{"compound": "Zr2VPdN", "space_group": "P4/mmm", "system": "C substituting for N, 1 in 6", "method": "HSE06", "remark": "doubtful: the cells may be in different spin or electronic states, so their differences needn't come from the stated change", "DOS near EF (about ±0.4 eV) [states/eV per atom]": 0.445, "total spin moment ms of the cell [μ_B]": 8.971}
{"compound": "In5N2AsSb2", "space_group": "#8", "method": "r²SCAN+SOC", "calculated energy band gap [eV]": 0.00}
{"compound": "L12 Pt3Al", "method": "r²SCAN+rVV10", "calculated energy band gap [eV]": 0.00}
{"compound": "BaOsBiO6", "space_group": "#149", "system": "neutral interstitial H atom, 27-atom cell, μi = μi(pure element)", "method": "r2SCAN", "energy of formation [eV]": 1.23}
{"compound": "Hf3Sn2Se5Te5", "space_group": "#1", "system": "neutral interstitial Te, 30-atom simulation cell", "method": "r²SCAN+D3(BJ)", "maximum change in position of a host atom [angstrom]": 0.358}
{"compound": "Ba2Mg4AgAuSi2", "space_group": "Amm2", "method": "PET-MAD-S 1.6 (machine-learned potential)", "polycrystalline shear wave velocity [km s⁻¹]": 2.345, "Debye temperature from elastic constants [K]": 265.7}
{"compound": "Ta2VN3", "space_group": "#187", "method": "PBEsol", "DOS near EF (about ±0.4 eV) [states/eV per atom]": 0.133}
{"compound": "Sr3Pt7Au2", "space_group": "#12", "system": "neutral Pt-on-Au antisite, 36-atom simulation cell", "method": "r2SCAN", "average outward movement of the atoms coordinating the defect site [angstrom]": -0.035, "maximum change in position of a host atom [angstrom]": 0.069}